Simulation summary

- O vacancy near the a-SiO2/monolayer-MoS2 interface, z = 3.5 Å into a-SiO2 (z = 0 at interface 2), bonding neighbors: 2 Si: HISS (remark: one site in one model; a metastable level in HSE06; includes a wider rearrangement of the stack; not converged with the cell's size; the same calculation in HSE06 missed its lab check) transition level above valence band of monolayer MoS2 (+2/+1) 0.81 eV